Compound & Space group & Functional & Mean electron effective mass [electron masses] \\
\hline
Na6Mn3Br14 & P3 & r2SCAN+U+rVV10 & 42.00 \\
Mo₂O₃(PO₄)₂ & Pnma & r²SCAN & 3.00 \\
tin(IV) bromide (SnBr₄) & P2₁/c & r2SCAN+rVV10 & 0.80 \\
GdAuO₃ & Pbcm & r²SCAN & 2.80 \\